Simulation summary

- OH-terminated amorphous Al2O3 (7.2 OH nm⁻²), C atom (in C12H33N4Zr; bonded to 3 H and C; C-C 1.52 Å; one of 3 alike) of reacted Zr(NEtMe)4 (turned into C12H33N4Zr (with H from the slab, on O)), coverage 0.45 per nm²: r²SCAN ΔSCF on r²SCAN+rVV10 geometries (remark: not checked against measurements; one small patch, and a learned potential made the glass; the surface is metastable, as it has a lower form; other products may be lower) C 1s binding energy shift vs. C bonded to 3 H and C in gas-phase TEMAZ 0.17 eV, initial-state part of the C 1s shift (relative to C bonded to 3 H and C in gaseous Zr(NEtMe)4) 0.65 eV, final-state (screening) part of the C 1s shift (relative to C bonded to 3 H and C in gaseous Zr(NEtMe)4) -0.48 eV
- α-cristobalite SiO2(101) with 4.9 single silanols per nm², C atom (in C12H29HfN3; bonded to 3 H and C; one of 6 alike) of the adsorbed product of the step O-Hf(NEt2)3* + H → O-Hf(NEt2)2(NEtCHMe)* + H2 (earlier: Hf(NEt2)4 binds at O-H and loses NEt2 as HNEt2), coverage 0.61 per nm²: HSE06 ΔSCF on r²SCAN+rVV10 geometries (remark: not checked against measurements; the product may have lower forms) core-level C 1s binding-energy shift (relative to C bonded to 3 H and C in gaseous Hf(NEt2)4) -0.08 eV
- bare 4H-SiC(11-20), C atom (bonded to H and 2 C, and to Si of the surface) of intact adsorbed acetylacetone (enol), coverage 0.93 per nm²: r²SCAN ΔSCF on r²SCAN+rVV10 geometries (remark: not checked against measurements; at best metastable, as a reacted form is lower) C 1s BE shift (ref. C bound to H and 2 C in Hacac vapor) -1.11 eV, initial-state part of the C 1s shift (relative to C bonded to H and 2 C in gaseous Hacac) 0.90 eV, final-state (screening) part of the C 1s shift (relative to C bonded to H and 2 C in gaseous Hacac) -2.01 eV
- bare a-HfO2, C atom (in C2H5S; bonded to 2 H, C and S) of reacted EtSH (split into C2H5S (on Hf) and H (on O)), coverage 0.84 per nm²: r²SCAN ΔSCF on r²SCAN+rVV10 geometries (remark: not checked against measurements; one small patch, and a learned potential made the glass; other products may be lower) C 1s binding energy shift referenced to C bonded to 2 H, C and S in gaseous ethanethiol -1.70 eV, initial-state part of the C 1s shift (relative to C bonded to 2 H, C and S in gaseous EtSH) -0.21 eV, final-state (screening) part of the C 1s shift (relative to C bonded to 2 H, C and S in gaseous EtSH) -1.49 eV